Crystal; Symmetry; Case; Functional; Median ħω of optical transitions [eV]
SrPbH₂O₂ClBr; P3m1; superlattice, 2/2 stacking; HSE06+BSE; 6.658
Ba₂ZnHgO₄; P2/m; superlattice, 1/1 stacking; RS-DDH; 9.916
HfTiGe₂O₈; P2/c; superlattice, 2/2 stacking; HSE06; 9.665
B₂AsP; P4̄m2; superlattice, 2/2 stacking; HSE06+BSE; 5.978
cubic perovskite yttrium orthoaluminate; -; -; GW (G0W0 from HSE06); 11.45
ordered Sn₀.₅Ge₀.₅Se₂; I4̄; superlattice, 1/1 stacking; HSE06; 5.547
LiIn2AsS2; I-4m2; -; r2SCAN; 5.170
ZrS₂ (zirconium(IV) sulfide); Fm3̄m; -; r2SCAN; 3.545
Zn₂C; Fm3̄m; -; B3LYP; 5.224
SrCaTi₂O₆; P4/mmm; superlattice, 2/2 stacking; PBEsol; 5.937
MgZnC; P4/nmm; superlattice, 3/3 stacking; HSE06+BSE; 3.950
SrZnPF; P4/nmm; -; mBEEF; 5.115